[vdW-DF2] N2H4 adsorbed on bare Ir(111), coverage 0.98 per nm², intact (remark: the same calculation in r2SCAN+rVV10 missed its lab check): adsorption energy (negative if bound) = -1.01 eV